Calculated properties

Q: What does RPBE ΔSCF on r2SCAN+rVV10 geometries give for a surface Co atom (bonded to 9 Co, and to 2 C and Ru of the adsorbate; 0.1 Å above the adsorbate-free surface's top heavy atom) beside intact adsorbed (benzene)(1,3-cyclohexadiene)ruthenium on clean Co(0001) surface (adsorption density 1.19 nm⁻²) (remark: its lab check passed, but had no case like this; partly dissociated, with a bond stretched by over 18%; its calibration, in a metal, may not carry over; about the mean of a spin-split line)?
A: The Co 2p3/2 binding energy (referenced to the Fermi level, calibrated to one measured line) is 778.38 eV.